compound	space group	case	theory	remark	result
MgNi2F6	P-31m	-	r2SCAN+U+rVV10	the magnetic order is undecided	largest atom-resolved magnetic moment 1.75 Bohr magnetons; magnetization 0.00 T; lowest energy among non-FM spin configurations, referenced to FM 0.0 meV per magnetic atom
ScVGe	P4/nmm	-	r²SCAN	-	mass density 5.48 g cm⁻³; ΔE vs. competing phases -7 meV/atom; E_coh 4.87 eV atom⁻¹; N(E_F) 0.47 per eV per atom
Ni5Pt4(101) surface	I4/mmm	-	r²SCAN	-	surface energy σ 2.10 J m⁻²
EuZr6WO16	P1	-	HSE06	-	theoretical band gap 0.34 eV
Be2InAsTe2	Cmc21	-	r2SCAN+rVV10	-	E_f -0.41 eV atom⁻¹
Ba3Ca4H12BrCl	P-6	Na-for-Ca substitution (Na_Ca)	the study of a defect (r2SCAN, against HSE06's band edges)	-	dopant formation energy at mid-gap 0.67 eV
Co8NiCu6(0001) surface	P3m1	-	r²SCAN	-	meta-GGA (r2SCAN) adsorption energy for *H -0.31 eV; meta-GGA (r2SCAN) adsorption energy for *S -1.28 eV; r2SCAN-calculated ΔΔE_ads(H − S) 0.96 eV
Ni2Pd3Pt	P4/mmm	-	r²SCAN	-	E_f -0.06 eV atom⁻¹
SrCu2Si	Pmmn	(102) surface	r²SCAN	-	work function Φ 2.60 eV
Ho2GeO5	P21/c	-	r²SCAN	4f moments left out	net spin moment 0.00 μB per atom
Sn(PO4)F·H2O	P21/c	-	r²SCAN	-	mean atomic volume 11.8 A^3/atom
Zr4C2SCl3(0001) surface	P-3m1	-	r²SCAN	-	surface energy σ 0.03 J m⁻²
YTa3N6	P21/m	-	a search for surface states (r2SCAN)	may differ on a face or cut of like energy	theoretical extension of empty surface states into the gap from the conduction band edge 0.06 eV; theoretical intrusion of filled surface bands into the bulk gap 0.00 eV; theoretical energy range of the band gap covered by surface states 0.06 eV
ordered CaHf0.5Ti0.5O3	R-3	-	r²SCAN	-	mean atomic volume 12.8 A^3/atom
Mg35Se	Pm	-	r²SCAN	-	mass density 1.90 g cm⁻³; ΔE vs. competing phases 61 meV/atom; E_coh 1.76 eV atom⁻¹; N(E_F) 0.36 per eV per atom
Pd8AuZn2(40-3) surface	C2/m	-	r²SCAN	-	work function Φ 4.99 eV